Simulation summary

Within PBEsol, the YNbO₄(001) surface (P2/c) (7.9 Å thick) is found to have an electron affinity χ of 3.65 eV.
A 2D sheet of PtSSe (P2₁/m) (1 ML) was studied in vdW-DF-cx, where its electron affinity χ equals 4.54 eV.
A 2D sheet of GeS was studied in PBE, where its electron affinity χ equals 3.36 eV.
A neutral tellurium vacancy (V_Te) in a sheet of InTe (36-atom supercell) was studied in r2SCAN+rVV10, where its electron affinity χ equals 4.60 eV.
A 2D sheet of CrBr₃ (R3̄) (2 layers thick) was studied in HSEsol, where its electron affinity χ equals 4.61 eV.
Within LDA, the Bi₂Se₃(010) surface (Pnma) (4.1 Å thick) is found to have an electron affinity χ of 4.55 eV.
A 2D sheet of InGaSSe (R3m) (4 layers thick) was studied in HSE06@PBE (remark: doubtful), where its electron affinity χ equals 3.81 eV.
Within PBE, the wurtzite CdS(112̄0) surface (P6₃mc) (6.3 Å thick) is found to have an electron affinity χ of 4.10 eV. When CdS (P63mc) is measured, the electron affinity is 4.5 eV (approximate value).
Within PW91, a (112̄0)-oriented slab of CdSiAs₂ (thickness ≈ 8 Å, indices referred to the ordered cell, Sb substituted for the outermost As) is found to have an electron affinity χ of 4.34 eV.
The (010) surface of AgInS2 (Pna21) (16.3 Å film) was studied in WC, where its electron affinity χ equals 4.93 eV.
Within PBE, the beta-Ge₃N₄(0001) surface (4.6 Å thick) is found to have an electron affinity χ of 5.58 eV.
Within PBEsol, the In₃P₂As(112̄0) surface (P3m1) (4.2 Å thick) is found to have an electron affinity χ of 3.65 eV.
the anatase HfO₂(100) surface (6.0 Å thick) was studied in PBE, where its electron affinity χ equals 2.26 eV. As measured, HfO2 (phase not stated) has an electron affinity of 2.7 eV.
Within AM05, a sheet of ZrPI (P3m1) (1 layer) (remark: doubtful) is found to have an electron affinity χ of 4.65 eV.
Within PBE, the (110) surface of 3C-SiC (F-43m) (4.6 Å film, hydrogen-capped) is found to have an electron affinity χ of 2.55 eV.
Within PBE, a 2D sheet of In₂TaNbP₄Br₄ (remark: doubtful) is found to have an electron affinity χ of 5.43 eV.
Within PBEsol+D3(BJ), the ordered Cd₀.₅Zn₀.₅Te(112̄0) surface (R3m) (4.4 Å thick) is found to have an electron affinity χ of 2.95 eV.
Within r2SCAN, a 2D sheet of 1T-HfSe₂ (P3̄m1) (2 layers thick) is found to have an electron affinity χ of 5.03 eV.
the BaCO₃(112̄0) surface (R3m) (5.4 Å thick) was studied in HSE06@PBE, where its electron affinity χ equals 1.07 eV.
the Ga₂Al₂P₃As(112̄0) surface (R3m) (5.9 Å thick) was studied in PBE, where its electron affinity χ equals 4.98 eV.
A 2D sheet of CdCl2-type NiI₂ (1 ML) was studied in rev-vdW-DF2 (remark: not the ground state), where its electron affinity χ equals 5.12 eV.
Within PBEsol, the ordered Si₀.₅Ge₀.₂₅Sn₀.₂₅(112̄0) surface (P3m1) (6.1 Å slab, dangling bonds saturated with H) is found to have an electron affinity χ of 3.09 eV.
The (110) surface of MgHfN2 (I-42d) (8.6 Å film) was studied in r2SCAN, where its electron affinity χ equals 2.43 eV.
Within PBE, the CsCl-type CsI(110) surface (Pm3̄m) (9.9 Å thick) is found to have an electron affinity χ of 1.64 eV. When CsI (Pm-3m) is measured, the electron affinity is 0.1 eV.
the GeSc₂Se₂Te₂(010) surface (Imm2) (8.6 Å thick) was studied in LDA, where its electron affinity χ equals 4.46 eV.
Within PBE, the MgAgAs-type TiPtGe(110) surface (10.4 Å thick) is found to have an electron affinity χ of 3.94 eV.
Within LAK, a 2D sheet of ZrSnS₄ (C2/m) (1 ML) is found to have an electron affinity χ of 6.17 eV.
Within PBEsol, the Mg₂CdO₃(010) surface (Immm) (8.9 Å thick) is found to have an electron affinity χ of 3.19 eV.
Within TPSS, the corundum-type In₂O₃(0001) surface (R3̄c) (7.3 Å thick) is found to have an electron affinity χ of 4.74 eV. When In2O3 (Ia-3) is measured, the electron affinity is 4.3 eV.
Within PBE, the ordered Sn₀.₂₅Si₀.₂₅Ge₀.₅(112̄0) surface (R3m) (6.3 Å slab, dangling bonds saturated with H) is found to have an electron affinity χ of 3.53 eV.
the In₃GaAlSb₅(112̄0) surface (R3m) (4.5 Å thick) was studied in PBE, where its electron affinity χ equals 3.73 eV.
the cubic SbNa₃(110) surface (5.3 Å thick) was studied in AM05, where its electron affinity χ equals 1.84 eV. As measured, SbNa3 (P63/mmc) has an electron affinity of 2.1 eV.